Calculated properties

| Formula | Case | Method | Remark | Result |
|---|---|---|---|---|
| bare (100)-oriented copper surface | surface Cu atom (bonded to 8 Cu, and to O of the adsorbate; 0.1 Å above the adsorbate-free surface's top heavy atom; one of 2 alike) beside intact adsorbed hexafluoroacetylacetone (enol), θ = 0.99 nm⁻² | r2SCAN ΔSCF on r2SCAN+rVV10 geometries | its lab check passed, but had no case like this | Cu 2p3/2 BE (vs. E$_{F}$, one-point calibration to experiment) 932.33 eV; E$_{B}$(Cu 2p3/2) − E$_{B}$(substrate Cu 2p3/2) -0.47 eV; Cu 2p3/2 CLS in the initial-state approximation, relative to the substrate peak -0.62 eV; final-state term of ΔE$_{B}$(Cu 2p3/2) relative to the substrate peak 0.15 eV |
| bare Cu2O(111) | surface Cu atom (bonded to O, and to Zn of the adsorbate; 1.2 Å below the adsorbate-free surface's top heavy atom) beside reacted ZnEt2 (split into C2H5Zn (on Cu and O) and C2H5O (with O from the slab, with no bond to the surface)), coverage 0.81 per nm² | HSE06 ΔSCF on r2SCAN+rVV10 geometries | its lab check passed, but had no case like this; another termination may be more stable; the surface is metastable, as it has a lower form; includes a rearrangement of the slab; its calibration, in a metal, may not carry over; other products may be lower; less sure for a transition metal in a compound | Cu 2p3/2 BE (vs. E$_{vac}$ of the adsorbate-free surface, one-point calibration to experiment) 938.04 eV |